Calculations on sulphotsumoite (Bi3Te2S) with PBE+D3(BJ) yield an enthalpy of formation of -0.23 eV per atom.

Calculations on chalcopyrite ZnGeAs2 (I-42d) with PET-OMAD-S (machine-learned potential) yield an enthalpy of formation of -0.13 eV per atom. As measured, it has a formation enthalpy of -0.19 eV/atom.

With PBE+U, we obtain for Cr2Fe3O8 (Cmce) an enthalpy of formation of -1.73 eV per atom.

With PET-OMat-S (machine-learned potential), we obtain for AlScInN3 (C2/m) (C2 order with 57% unlike pairs) an enthalpy of formation of -0.87 eV per atom.